Hg$_2$Zn$_3$C$_4$N$_4$Cl$_2$ (space group No. 8) / r²SCAN / electronic part of the relative permittivity (ε$_{el}$) 2.78
HgBi$_2$Pb$_2$Te$_5$ (space group No. 166) / TASK / calculated band-gap energy 0.27 eV
IrBaRbH$_6$ (space group No. 166) / at 0 K, the Pockels tensor / maximum clamped Pockels coefficient r^S 0.00 pm/V / best-direction ratio of clamped n³r to the dielectric constant along the field 0.00 pm/V / maximum clamped electro-optic figure of merit n³r 0.00 pm/V
InPb$_2$TlS$_4$ (space group No. 65) / r2SCAN+rVV10 (remark: without LO-TO splitting) / highest Γ-point phonon frequency 263 cm⁻¹
Pb$_2$BO$_3$Br (space group No. 150) / r2SCAN+rVV10 / formation energy from the elements -1.79 eV atom⁻¹
BiTlNa$_2$Se$_4$ (space group No. 166) / r2SCAN, of the electrons alone / refractive index 3.040 / refractive index anisotropy (Δn) 0.666
Li$_2$RbF$_3$ (space group No. 139) / r²SCAN / volume 12.1 Å3/atom
ZrGeSb (space group No. 129) / r2SCAN+rVV10 / volume 21.0 Å3/atom
In$_3$P$_2$SCl (space group No. 31) / r2SCAN+rVV10, averaged at 300 K / avg. m$_h$* 0.36 m_e
BiSn$_4$TlBa$_2$ (space group No. 166) / r2SCAN+rVV10 / formation energy from the elements -0.50 eV atom⁻¹
ScKTe$_2$ (space group No. 166) / r²SCAN / volume 32.6 Å3/atom
UCd$_3$O$_6$ (space group No. 14) / r²SCAN / magnetic moment per atom 0.00 μB per atom